SrCa3Ni in P-1 by r²SCAN+rVV10 -> average Bader charge of Sr 0.96 e, average Bader charge of Ca 0.50 e, average Bader charge of Ni -2.45 e